Hg1 P4 (P2₁/c, No. 14), (010) surface plane, 10.4 Å film
functional: DFT-r2SCAN
surface energy: 0.72 J/m²